Computed values

* LaAu6Al [P4/mmm]: DFT-r2SCAN DOS at E_F with SOC 0.34 per eV per atom
* La21Fe8Sn7C12 [Fm-3m]: DFT-r2SCAN DOS at E_F with SOC 0.36 per eV per atom
* AuNb2Te4 (gold niobium telluride) [C2/m]: r²SCAN+rVV10 DOS at E_F with SOC 0.58 per eV per atom
* Ta4Mo3 intermetallic [R-3m]: DFT-r2SCAN DOS at E_F with SOC 0.69 per eV per atom